BiRbF₄ (Ama2) / DD-r²SCANH with spin-orbit coupling / DD-r2SCANH minimum direct gap minus fundamental gap: 0.00 eV
LiYF4 (I41/a) / DD-r²SCANH with spin-orbit coupling / DD-r2SCANH minimum direct gap minus fundamental gap: 0.00 eV
Pb7Ti4Sn3O21 (R3) / DD-r²SCANH with spin-orbit coupling / DD-r2SCANH minimum direct gap minus fundamental gap: 0.03 eV
HgBe3Te4 (I-42m) / DD-r²SCANH with spin-orbit coupling / DD-r2SCANH minimum direct gap minus fundamental gap: 0.41 eV
BaGe₂B₆ (R3m) / DD-r²SCANH with spin-orbit coupling / DD-r2SCANH minimum direct gap minus fundamental gap: 0.03 eV
MgNaRbBr₃Cl (Pmc2₁) / DD-r²SCANH with spin-orbit coupling / DD-r2SCANH minimum direct gap minus fundamental gap: 0.00 eV
Rb3K3BaHfNb6O21 (R3) / DD-r²SCANH with spin-orbit coupling / DD-r2SCANH minimum direct gap minus fundamental gap: 0.13 eV
RbLi2I3 (Pmn21) / DD-r²SCANH with spin-orbit coupling / DD-r2SCANH minimum direct gap minus fundamental gap: 0.00 eV
ScSiO₂N (C2/m) / DD-r²SCANH / DD-r2SCANH minimum direct gap minus fundamental gap: 0.02 eV
BeB₂O₄ (R-3) / DD-r²SCANH / DD-r2SCANH minimum direct gap minus fundamental gap: 0.00 eV
SnIn₃MgP₅ (P1) / DD-r²SCANH with spin-orbit coupling / DD-r2SCANH minimum direct gap minus fundamental gap: 0.00 eV
Y2Bi2O7 (P21) / DD-r²SCANH with spin-orbit coupling / DD-r2SCANH minimum direct gap minus fundamental gap: 0.02 eV
Ti₂Sc₆O₁₃ (Amm2) / DD-r²SCANH / DD-r2SCANH minimum direct gap minus fundamental gap: 0.02 eV
ordered Rb₀.₅K₀.₅Si₃As₃ (Pm) / DD-r²SCANH with spin-orbit coupling / DD-r2SCANH minimum direct gap minus fundamental gap: 0.02 eV
ordered Cs₁.₅K₀.₅HfO₃ (Ama2) / DD-r²SCANH with spin-orbit coupling / DD-r2SCANH minimum direct gap minus fundamental gap: 0.03 eV
SnTiO₄ (Cmm2) / DD-r²SCANH with spin-orbit coupling / DD-r2SCANH minimum direct gap minus fundamental gap: 0.00 eV
GeSe (germanium monoselenide) (Cmc2₁) / DD-r²SCANH with spin-orbit coupling / DD-r2SCANH minimum direct gap minus fundamental gap: 0.02 eV
AlCsSeS (P2₁/c) / DD-r²SCANH with spin-orbit coupling / DD-r2SCANH minimum direct gap minus fundamental gap: 0.00 eV
NaAsSeS (Pm) / DD-r²SCANH with spin-orbit coupling / DD-r2SCANH minimum direct gap minus fundamental gap: 0.06 eV
CuAlTe₂ (copper aluminum telluride) (Pmc2₁) / DD-r²SCANH with spin-orbit coupling / DD-r2SCANH minimum direct gap minus fundamental gap: 0.00 eV
AlZn₂AgSe₄ (I-42m) / DD-r²SCANH with spin-orbit coupling / DD-r2SCANH minimum direct gap minus fundamental gap: 0.00 eV
Cs5SnP3 (Pnma) / DD-r²SCANH with spin-orbit coupling / DD-r2SCANH minimum direct gap minus fundamental gap: 0.11 eV
Ga₃Si₂As₃ (R3m) / DD-r²SCANH with spin-orbit coupling / DD-r2SCANH minimum direct gap minus fundamental gap: 0.42 eV
SnRb₂Br₂F₂ (Pnma) / DD-r²SCANH with spin-orbit coupling / DD-r2SCANH minimum direct gap minus fundamental gap: 0.07 eV
CaYB3O7 (Cmm2) / DD-r²SCANH with spin-orbit coupling / DD-r2SCANH minimum direct gap minus fundamental gap: 0.05 eV
HgGeF₆ (P-1) / DD-r²SCANH with spin-orbit coupling / DD-r2SCANH minimum direct gap minus fundamental gap: 0.00 eV
Al₂Cs₂OSe₃ (P-1) / DD-r²SCANH with spin-orbit coupling / DD-r2SCANH minimum direct gap minus fundamental gap: 0.00 eV
LaOBr (lanthanum oxybromide) (P4/nmm) / DD-r²SCANH with spin-orbit coupling / DD-r2SCANH minimum direct gap minus fundamental gap: 0.00 eV